Calculated properties

Task: estimate the HSE06 result for Be₂Zn₅S₇ [R3m] ((0001) in-plane biaxial strain of +1%).
Answer: mean atomic volume 18.6 Å³ per atom

Task: estimate the GGA-PBEsol result for Sc₂S₂Te [Immm] ((001) in-plane biaxial strain of +1.5%).
Answer: mean atomic volume 24.5 Å³ per atom